Calculated properties

LAK on r2SCAN geometries gives a Ga atom (bonded to 4 O; 2.67 Å from the defect) at interstitial H (charge +1; as a hydroxyl; nearest metals Zn at 2.4 Å, Ga at 2.4 Å, Ga at 2.5 Å, Zn at 2.6 Å and Ga at 2.7 Å) in amorphous gallium zinc oxide with an atomic Ga:Zn ratio of 2:1 (remark: such values missed their lab check; a learned potential made the glass; the sign means little, as η is near 1) a C_Q (e²qQ/h) of ⁷¹Ga of -10.8 MHz.